Calculated properties

| crystal | symmetry | case | theory | remark | surface energy γ [J m-2] |
|---|---|---|---|---|---|
| Li2CaSiO4 (lithium calcium silicate) | I-42m, no. 121 | (100) surface plane, 7.5 Å slab | GGA-PBEsol | - | 1.11 |
| orthorhombic iron tetraboride (010) surface | - | 5.3 Å slab | LDA | doubtful | 4.29 |